We ran DFT (PBEsol) on a single Mo adatom on Cu(111) with Ti in a quarter of its top layer (remark: not checked against measurements; the added element's arrangement is assumed) and found that its minimum activation energy for surface diffusion by hopping is 0.342 eV and its exchange diffusion barrier with a surface atom is 0.695 eV.